Relaxed structures from a DFT study of S on N's site at the threading edge (a-type) dislocation in GaN (P63mc)

They can include metastable forms and reference structures, such as a clean host or a free molecule. Learned potentials proposed many of the starting structures, and made any amorphous part.

The defect in the dipole's cell (Ga340N339S, charge +1), relaxed in r2SCAN:
680
Lattice="27.1075 0 -0.0001 1.6682 27.6389 -0.0003 0 0 10.3674" pbc="T T T"
Ga 19.423 0.202 0.002
Ga 22.78 0.184 0.001
Ga 26.188 0.341 0.001
Ga 16.012 0.384 0.002
Ga 2.494 0.534 0.001
Ga 12.627 0.564 -0.001
Ga 5.892 0.699 -0.001
Ga 9.249 0.715 -0.001
Ga 22.717 11.146 0
Ga 19.647 11.192 0
Ga 25.783 11.221 -0.001
Ga 21.194 13.921 0.003
Ga 24.246 13.933 0
Ga 18.192 14.1 -0.001
Ga 16.78 17.07 0.003
Ga 13.78 17.259 -0.001
Ga 18.446 19.816 0.015
Ga 27.029 19.853 0.001
Ga 2.968 20.044 0
Ga 15.413 19.994 0
Ga 12.327 20.121 -0.001
Ga 17.271 22.669 0.003
Ga 14.054 22.82 -0.001
Ga 22.76 25.041 0.016
Ga 26.246 25.232 0.006
Ga 19.238 25.297 0.017
Ga 2.555 25.437 0.001
Ga 15.87 25.445 0.001
Ga 5.915 25.588 -0.001
Ga 9.23 25.644 -0.001
Ga 20.318 22.652 0.091
N 21.161 8.387 1.947
N 24.295 8.401 1.946
N 18.037 8.463 1.946
N 27.41 8.511 1.944
N 14.951 8.617 1.943
N 3.344 8.727 1.937
N 11.94 8.834 1.929
N 6.175 9.137 1.891
N 9.126 9.212 1.88
N 19.654 11.212 1.941
N 22.714 11.163 1.94
N 25.771 11.239 1.938
N 1.67 11.445 1.936
N 16.629 11.373 1.941
N 13.637 11.577 1.935
N 4.6 11.766 1.921
N 10.702 11.847 1.917
N 7.641 11.929 1.914
N 21.199 13.949 1.935
N 24.23 13.955 1.931
N 18.208 14.126 1.939
N 27.222 14.162 1.934
N 15.222 14.335 1.939
N 3.074 14.452 1.932
N 12.242 14.548 1.932
N 6.109 14.628 1.929
N 9.191 14.656 1.928
N 22.72 16.646 1.916
N 19.775 16.865 1.934
N 25.694 16.85 1.929
N 16.795 17.093 1.945
N 1.537 17.163 1.938
N 4.571 17.345 1.937
N 13.792 17.28 1.94
N 7.651 17.42 1.937
N 10.739 17.396 1.937
N 24.18 19.474 1.912
N 27.045 19.871 1.939
N 15.396 20.012 1.942
N 2.975 20.055 1.941
N 12.322 20.129 1.943
N 6.077 20.155 1.942
N 9.205 20.18 1.943
N 24.932 22.446 1.944
N 20.368 22.583 1.91
N 28.221 22.679 1.949
N 19.424 0.171 1.971
N 22.774 0.15 1.97
N 26.183 0.304 1.965
N 16.012 0.356 1.964
N 2.491 0.498 1.963
N 12.628 0.534 1.964
N 5.89 0.676 1.968
N 9.248 0.694 1.968
N 17.8 2.943 1.962
N 21.116 2.879 1.961
N 24.432 2.908 1.962
N 0.698 3.046 1.962
N 14.431 3.106 1.96
N 4.116 3.245 1.966
N 11.03 3.301 1.965
N 7.577 3.461 1.979
N 19.509 5.638 1.955
N 22.76 5.616 1.955
N 16.244 5.737 1.956
N 26.031 5.675 1.957
N 2.25 5.826 1.96
N 12.926 5.912 1.958
N 5.666 6.097 1.972
N 9.512 6.187 1.968
N 18.414 19.828 1.951
S 21.401 20.083 1.999
N 17.252 22.655 1.954
N 4.364 22.827 1.951
N 14.043 22.814 1.952
N 7.602 22.904 1.952
N 10.826 22.899 1.952
N 22.751 24.992 1.988
N 26.245 25.196 1.971
N 19.241 25.27 1.975
N 2.556 25.407 1.961
N 15.869 25.42 1.961
N 5.914 25.565 1.96
N 9.229 25.626 1.96
N 12.534 25.573 1.96
Ga 19.448 2.03 2.591
Ga 22.775 2.01 2.591
Ga 26.147 2.144 2.592
Ga 16.076 2.191 2.592
Ga 2.446 2.334 2.595
Ga 12.689 2.376 2.593
Ga 5.878 2.53 2.597
Ga 9.277 2.553 2.596
Ga 21.129 4.724 2.59
Ga 17.853 4.788 2.589
Ga 24.407 4.753 2.59
Ga 0.621 4.88 2.591
Ga 14.539 4.941 2.589
Ga 4.011 5.075 2.597
Ga 11.153 5.139 2.593
Ga 7.558 5.321 2.633
Ga 19.575 7.478 2.592
Ga 22.734 7.455 2.592
Ga 25.891 7.511 2.592
Ga 1.909 7.647 2.593
Ga 16.438 7.575 2.591
Ga 13.347 7.731 2.59
Ga 4.943 7.861 2.594
Ga 10.354 7.937 2.587
Ga 21.172 10.217 2.593
Ga 24.267 10.231 2.592
Ga 18.093 10.297 2.592
Ga 27.339 10.344 2.591
Ga 15.061 10.457 2.589
Ga 3.244 10.563 2.587
Ga 12.07 10.668 2.584
Ga 6.161 10.932 2.586
Ga 9.155 10.99 2.582
Ga 19.656 13.03 2.594
Ga 22.72 12.977 2.593
Ga 25.785 13.057 2.59
Ga 16.647 13.207 2.589
Ga 1.681 13.278 2.587
Ga 13.661 13.415 2.586
Ga 4.639 13.577 2.587
Ga 7.657 13.723 2.586
Ga 10.688 13.652 2.586
Ga 21.194 15.742 2.6
Ga 24.273 15.749 2.588
Ga 18.198 15.946 2.588
Ga 27.262 15.982 2.589
Ga 15.228 16.172 2.59
Ga 3.108 16.276 2.589
Ga 6.13 16.442 2.589
Ga 12.231 16.369 2.589
Ga 9.189 16.471 2.588
Ga 22.795 18.381 2.605
Ga 19.716 18.634 2.636
Ga 25.733 18.652 2.597
Ga 16.829 18.935 2.593
Ga 1.52 18.997 2.593
Ga 13.821 19.112 2.59
Ga 4.555 19.171 2.59
Ga 7.647 19.245 2.589
Ga 10.749 19.223 2.589
Ga 18.824 21.672 2.575
Ga 26.704 21.677 2.591
Ga 15.601 21.84 2.586
Ga 2.791 21.876 2.586
Ga 6.006 21.984 2.587
Ga 9.212 22.011 2.587
Ga 12.409 21.96 2.587
Ga 20.908 24.256 2.592
Ga 24.576 24.267 2.601
Ga 17.504 24.488 2.579
Ga 28.02 24.499 2.591
Ga 14.16 24.648 2.587
Ga 4.276 24.657 2.589
Ga 7.585 24.739 2.589
Ga 10.867 24.735 2.588
Ga 22.759 26.892 2.593
Ga 26.184 27.042 2.592
Ga 19.337 27.088 2.594
Ga 2.497 27.239 2.592
Ga 15.946 27.257 2.59
Ga 5.893 27.406 2.591
Ga 12.573 27.418 2.59
Ga 9.239 27.472 2.591
Ga 7.673 8.434 2.713
Ga 23.775 21.157 2.711
N 21.13 4.737 4.548
N 17.857 4.801 4.548
N 24.406 4.77 4.548
N 0.617 4.904 4.549
N 14.549 4.956 4.548
N 19.579 7.478 4.539
N 22.733 7.457 4.539
N 25.885 7.513 4.536
N 1.895 7.642 4.531
N 16.449 7.569 4.535
N 13.373 7.715 4.528
N 4.916 7.839 4.522
N 10.396 7.908 4.514
N 7.683 8.143 4.509
N 21.171 10.211 4.534
N 24.27 10.225 4.533
N 18.089 10.284 4.533
N 27.346 10.332 4.53
N 15.057 10.437 4.53
N 3.255 10.546 4.526
N 12.067 10.648 4.522
N 6.18 10.887 4.504
N 9.145 10.952 4.497
N 19.646 13.017 4.531
N 22.723 12.97 4.529
N 25.798 13.046 4.527
N 16.633 13.185 4.53
N 1.698 13.262 4.527
N 13.649 13.394 4.528
N 4.657 13.553 4.519
N 10.677 13.63 4.517
N 7.661 13.703 4.513
N 21.186 15.728 4.524
N 24.275 15.743 4.515
N 18.188 15.924 4.525
N 27.265 15.975 4.527
N 15.223 16.154 4.533
N 3.119 16.258 4.527
N 6.136 16.428 4.525
N 12.224 16.352 4.528
N 9.187 16.457 4.525
N 22.732 18.393 4.503
N 19.794 18.628 4.539
N 25.67 18.662 4.522
N 16.869 18.914 4.536
N 1.499 18.981 4.534
N 13.834 19.098 4.536
N 4.549 19.161 4.534
N 7.646 19.238 4.534
N 10.752 19.214 4.535
N 18.863 21.624 4.539
N 15.631 21.829 4.548
N 2.775 21.878 4.545
N 6.001 21.988 4.543
N 9.215 22.013 4.543
N 12.422 21.959 4.545
N 19.447 2.046 4.556
N 22.777 2.032 4.556
N 16.081 2.21 4.554
N 26.149 2.176 4.553
N 2.447 2.368 4.556
N 12.692 2.401 4.557
N 5.88 2.554 4.566
N 9.277 2.572 4.566
N 4.008 5.105 4.558
N 11.161 5.161 4.556
N 7.569 5.331 4.59
N 23.534 21.253 4.55
N 26.653 21.681 4.552
N 20.945 24.276 4.56
N 24.576 24.29 4.571
N 17.516 24.494 4.553
N 28.013 24.519 4.557
N 4.272 24.676 4.552
N 10.871 24.747 4.55
N 14.168 24.658 4.552
N 7.586 24.754 4.55
N 22.762 26.909 4.568
N 19.348 27.1 4.56
N 26.187 27.075 4.558
N 2.497 27.272 4.555
N 15.951 27.278 4.555
N 5.894 27.432 4.556
N 12.575 27.437 4.556
N 9.241 27.491 4.557
Ga 19.424 0.199 5.187
Ga 22.781 0.184 5.184
Ga 26.19 0.344 5.185
Ga 16.014 0.379 5.188
Ga 2.495 0.535 5.184
Ga 12.628 0.563 5.183
Ga 5.893 0.699 5.183
Ga 9.25 0.714 5.183
Ga 21.116 2.899 5.182
Ga 24.435 2.935 5.181
Ga 17.799 2.966 5.181
Ga 0.7 3.079 5.182
Ga 14.434 3.131 5.18
Ga 4.119 3.28 5.182
Ga 11.03 3.333 5.179
Ga 7.579 3.471 5.182
Ga 19.51 5.645 5.179
Ga 22.76 5.625 5.179
Ga 16.247 5.744 5.175
Ga 26.03 5.688 5.178
Ga 2.245 5.841 5.174
Ga 12.933 5.919 5.168
Ga 5.669 6.12 5.169
Ga 9.504 6.221 5.163
Ga 18.037 8.45 5.181
Ga 21.161 8.379 5.182
Ga 24.296 8.394 5.182
Ga 27.41 8.5 5.181
Ga 14.955 8.597 5.179
Ga 3.341 8.707 5.18
Ga 11.951 8.809 5.175
Ga 6.215 9.08 5.161
Ga 9.106 9.157 5.153
Ga 22.718 11.145 5.185
Ga 19.647 11.189 5.185
Ga 25.783 11.221 5.183
Ga 16.616 11.344 5.181
Ga 1.685 11.425 5.179
Ga 13.627 11.55 5.177
Ga 4.627 11.736 5.174
Ga 10.685 11.818 5.172
Ga 7.646 11.903 5.171
Ga 21.194 13.914 5.19
Ga 24.247 13.932 5.186
Ga 18.184 14.086 5.186
Ga 27.243 14.144 5.181
Ga 15.203 14.307 5.181
Ga 3.099 14.427 5.179
Ga 12.224 14.524 5.179
Ga 6.122 14.609 5.177
Ga 9.186 14.639 5.177
Ga 22.735 16.603 5.19
Ga 19.738 16.777 5.205
Ga 25.703 16.847 5.185
Ga 1.555 17.141 5.182
Ga 16.776 17.067 5.188
Ga 4.581 17.33 5.181
Ga 13.777 17.259 5.184
Ga 7.653 17.409 5.18
Ga 10.732 17.383 5.181
Ga 24.111 19.546 5.172
Ga 18.435 19.817 5.203
Ga 27.02 19.855 5.184
Ga 2.965 20.044 5.184
Ga 15.41 19.993 5.19
Ga 12.325 20.121 5.184
Ga 6.075 20.151 5.183
Ga 9.205 20.176 5.182
Ga 24.887 22.452 5.183
Ga 17.282 22.668 5.193
Ga 28.208 22.688 5.18
Ga 4.361 22.839 5.182
Ga 14.056 22.82 5.184
Ga 7.603 22.914 5.182
Ga 10.831 22.906 5.182
Ga 22.769 25.037 5.198
Ga 26.253 25.239 5.189
Ga 19.245 25.279 5.196
Ga 2.558 25.44 5.185
Ga 15.872 25.442 5.184
Ga 5.917 25.589 5.183
Ga 9.231 25.644 5.183
Ga 12.536 25.591 5.182
Ga 20.378 22.595 5.298
Ga 21.343 19.299 5.354
N 16.019 0.345 7.149
N 26.184 0.304 7.149
N 2.491 0.498 7.147
N 12.631 0.531 7.147
N 17.801 2.94 7.146
N 21.116 2.878 7.145
N 24.432 2.908 7.145
N 0.698 3.046 7.145
N 14.434 3.102 7.144
N 4.116 3.244 7.149
N 11.031 3.299 7.149
N 19.509 5.637 7.139
N 22.76 5.615 7.139
N 16.244 5.735 7.14
N 26.032 5.674 7.14
N 2.25 5.826 7.144
N 12.927 5.91 7.142
N 21.161 8.386 7.131
N 24.296 8.4 7.13
N 18.036 8.461 7.13
N 27.41 8.511 7.128
N 14.95 8.615 7.127
N 3.344 8.727 7.12
N 11.94 8.833 7.113
N 6.175 9.137 7.075
N 9.126 9.212 7.064
N 19.653 11.209 7.125
N 22.715 11.161 7.124
N 25.772 11.237 7.122
N 1.669 11.447 7.12
N 16.627 11.369 7.125
N 13.636 11.576 7.119
N 4.6 11.766 7.105
N 10.701 11.847 7.101
N 7.641 11.929 7.097
N 21.199 13.941 7.12
N 24.234 13.952 7.116
N 18.201 14.117 7.125
N 27.22 14.167 7.118
N 15.22 14.334 7.123
N 3.074 14.453 7.116
N 12.241 14.548 7.116
N 6.108 14.628 7.112
N 9.19 14.657 7.112
N 22.73 16.627 7.1
N 19.753 16.829 7.128
N 25.686 16.862 7.115
N 16.793 17.092 7.128
N 1.535 17.164 7.121
N 4.569 17.345 7.121
N 13.791 17.28 7.124
N 7.651 17.42 7.12
N 10.739 17.396 7.121
N 24.135 19.51 7.084
N 18.431 19.83 7.126
N 27.028 19.87 7.122
N 15.409 20.006 7.13
N 2.967 20.053 7.125
N 12.327 20.128 7.128
N 6.075 20.155 7.126
N 9.206 20.179 7.127
N 24.922 22.449 7.147
N 20.503 22.477 7.125
N 17.292 22.645 7.142
N 28.214 22.676 7.137
N 4.362 22.826 7.136
N 14.056 22.809 7.137
N 7.602 22.903 7.136
N 10.831 22.897 7.136
N 2.555 25.406 7.145
N 15.876 25.412 7.145
N 5.914 25.564 7.144
N 9.23 25.625 7.144
N 12.537 25.571 7.144
N 22.774 0.149 7.154
N 19.425 0.166 7.154
N 5.891 0.675 7.151
N 9.249 0.693 7.152
N 7.577 3.461 7.162
N 5.666 6.097 7.155
N 9.513 6.186 7.152
N 21.354 19.53 7.167
N 22.76 24.992 7.169
N 19.258 25.236 7.154
N 26.246 25.197 7.155
Ga 22.739 18.407 7.741
Ga 18.885 21.64 7.743
Ga 19.447 2.026 7.775
Ga 22.775 2.01 7.775
Ga 26.147 2.144 7.776
Ga 16.079 2.184 7.775
Ga 2.446 2.334 7.778
Ga 12.691 2.373 7.776
Ga 5.878 2.53 7.781
Ga 9.278 2.552 7.78
Ga 21.129 4.723 7.774
Ga 17.853 4.786 7.773
Ga 24.407 4.752 7.774
Ga 0.621 4.879 7.775
Ga 14.54 4.938 7.772
Ga 4.011 5.075 7.781
Ga 11.153 5.138 7.776
Ga 7.558 5.32 7.817
Ga 19.575 7.477 7.775
Ga 22.734 7.454 7.775
Ga 25.892 7.511 7.776
Ga 1.91 7.647 7.777
Ga 16.437 7.573 7.774
Ga 13.347 7.729 7.774
Ga 4.943 7.861 7.777
Ga 10.354 7.937 7.771
Ga 21.172 10.216 7.777
Ga 24.267 10.23 7.776
Ga 18.092 10.295 7.776
Ga 27.34 10.343 7.775
Ga 15.059 10.455 7.773
Ga 3.243 10.564 7.771
Ga 12.07 10.667 7.767
Ga 6.161 10.933 7.769
Ga 9.155 10.99 7.766
Ga 19.654 13.029 7.777
Ga 22.721 12.976 7.776
Ga 25.787 13.057 7.774
Ga 16.643 13.203 7.774
Ga 1.68 13.281 7.77
Ga 13.66 13.415 7.77
Ga 4.638 13.578 7.771
Ga 7.656 13.724 7.77
Ga 10.688 13.652 7.77
Ga 21.193 15.741 7.777
Ga 24.27 15.75 7.776
Ga 18.194 15.942 7.78
Ga 27.255 15.991 7.771
Ga 15.228 16.174 7.773
Ga 3.106 16.278 7.772
Ga 6.129 16.443 7.772
Ga 12.231 16.37 7.772
Ga 9.189 16.471 7.772
Ga 19.8 18.667 7.754
Ga 25.692 18.669 7.77
Ga 16.859 18.935 7.777
Ga 1.507 18.997 7.774
Ga 13.83 19.112 7.773
Ga 4.55 19.172 7.773
Ga 7.647 19.245 7.772
Ga 10.751 19.223 7.772
Ga 26.689 21.675 7.776
Ga 15.624 21.836 7.765
Ga 2.786 21.875 7.771
Ga 6.005 21.983 7.771
Ga 9.214 22.01 7.771
Ga 12.416 21.959 7.77
Ga 20.93 24.222 7.76
Ga 24.575 24.271 7.785
Ga 17.513 24.476 7.765
Ga 28.019 24.498 7.775
Ga 14.164 24.645 7.77
Ga 4.275 24.656 7.772
Ga 7.585 24.739 7.772
Ga 10.869 24.734 7.772
Ga 22.759 26.889 7.776
Ga 26.184 27.042 7.776
Ga 19.344 27.067 7.772
Ga 2.497 27.238 7.776
Ga 15.949 27.251 7.773
Ga 5.893 27.405 7.775
Ga 12.575 27.416 7.774
Ga 9.24 27.471 7.775
Ga 7.673 8.434 7.897
Ga 23.712 21.17 7.867
N 19.447 2.048 9.74
N 22.777 2.032 9.74
N 16.08 2.213 9.736
N 26.148 2.174 9.737
N 2.446 2.367 9.74
N 12.692 2.401 9.74
N 5.88 2.553 9.749
N 9.277 2.572 9.749
N 21.13 4.737 9.732
N 17.857 4.802 9.731
N 24.406 4.77 9.732
N 0.616 4.904 9.733
N 14.549 4.957 9.731
N 4.008 5.104 9.742
N 11.161 5.162 9.74
N 19.579 7.478 9.722
N 22.732 7.458 9.722
N 25.885 7.513 9.72
N 1.895 7.642 9.715
N 16.449 7.57 9.719
N 13.373 7.717 9.711
N 4.916 7.839 9.706
N 10.397 7.908 9.698
N 7.684 8.143 9.693
N 21.171 10.212 9.718
N 24.269 10.226 9.717
N 18.09 10.286 9.717
N 27.346 10.332 9.714
N 15.059 10.44 9.715
N 3.256 10.545 9.71
N 12.068 10.649 9.706
N 6.181 10.887 9.688
N 9.146 10.952 9.681
N 19.648 13.021 9.715
N 22.722 12.972 9.713
N 25.798 13.046 9.711
N 16.639 13.192 9.716
N 1.699 13.26 9.71
N 13.651 13.395 9.712
N 4.658 13.553 9.703
N 10.678 13.63 9.701
N 7.661 13.703 9.697
N 21.188 15.735 9.708
N 24.275 15.744 9.706
N 18.207 15.945 9.721
N 27.269 15.973 9.708
N 15.227 16.155 9.717
N 3.12 16.258 9.711
N 6.137 16.428 9.709
N 12.226 16.353 9.712
N 9.188 16.457 9.709
N 22.773 18.379 9.665
N 19.827 18.678 9.7
N 25.691 18.656 9.697
N 16.878 18.916 9.723
N 1.505 18.98 9.716
N 13.836 19.097 9.72
N 4.55 19.162 9.717
N 7.647 19.238 9.717
N 10.753 19.214 9.718
N 23.452 21.203 9.725
N 18.854 21.623 9.714
N 26.623 21.673 9.737
N 15.628 21.829 9.727
N 2.766 21.878 9.73
N 5.998 21.988 9.727
N 9.214 22.013 9.727
N 12.421 21.959 9.728
N 20.94 24.3 9.727
N 17.516 24.496 9.74
N 28.007 24.515 9.74
N 4.27 24.675 9.735
N 10.87 24.747 9.734
N 14.168 24.659 9.735
N 7.585 24.754 9.734
N 19.346 27.108 9.738
N 26.183 27.069 9.743
N 2.495 27.269 9.739
N 15.95 27.279 9.738
N 5.894 27.431 9.74
N 12.575 27.437 9.74
N 9.241 27.491 9.74
N 7.568 5.331 9.774
N 24.559 24.278 9.756
N 22.761 26.911 9.752
Ga 21.424 19.527 10.172
Ga 9.504 6.222 10.347
Ga 6.215 9.08 10.345
Ga 9.106 9.157 10.337
Ga 21.117 2.9 10.365
Ga 24.435 2.935 10.365
Ga 17.798 2.967 10.364
Ga 0.7 3.078 10.365
Ga 14.433 3.132 10.363
Ga 4.118 3.279 10.365
Ga 11.03 3.334 10.362
Ga 7.578 3.471 10.366
Ga 19.51 5.646 10.362
Ga 22.76 5.626 10.363
Ga 16.247 5.745 10.359
Ga 26.029 5.688 10.361
Ga 2.245 5.84 10.358
Ga 12.933 5.921 10.352
Ga 5.669 6.119 10.353
Ga 21.161 8.38 10.365
Ga 24.296 8.394 10.365
Ga 18.037 8.451 10.364
Ga 27.41 8.5 10.365
Ga 14.956 8.599 10.363
Ga 3.341 8.707 10.364
Ga 11.952 8.809 10.359
Ga 16.619 11.349 10.365
Ga 1.685 11.424 10.363
Ga 13.628 11.551 10.361
Ga 4.627 11.735 10.357
Ga 10.686 11.818 10.356
Ga 7.647 11.903 10.354
Ga 27.244 14.142 10.364
Ga 15.205 14.309 10.364
Ga 3.1 14.427 10.362
Ga 12.225 14.524 10.362
Ga 6.122 14.609 10.361
Ga 9.187 14.639 10.36
Ga 22.73 16.615 10.364
Ga 19.767 16.83 10.364
Ga 25.709 16.84 10.365
Ga 1.557 17.141 10.365
Ga 4.583 17.33 10.365
Ga 7.654 17.409 10.364
Ga 10.733 17.383 10.365
Ga 24.143 19.51 10.362
Ga 6.076 20.151 10.366
Ga 9.206 20.176 10.366
Ga 24.845 22.436 10.358
Ga 28.193 22.685 10.362
Ga 4.357 22.839 10.365
Ga 7.601 22.914 10.365
Ga 10.83 22.906 10.365
Ga 12.535 25.592 10.366
